Calculated properties

PBEsol gives the (100) surface of ZrO2 (space group P42/nmc) (5.4 Å film) a surface energy γ of 1.76 J/m2. In the lab, ZrO2 (tetragonal, P42/nmc) shows a mean surface energy of 0.9 J/m² (nanostructure, surface enthalpy, nanocrystalline samples, area from XRD crystallite size, oxide melt solution calorimetry).

r²SCAN+SOC predicts that the (11-20) face of potassium yttrium tetrafluoride (space group #166) (10.1 Å film) has a surface energy γ of 0.51 J/m2.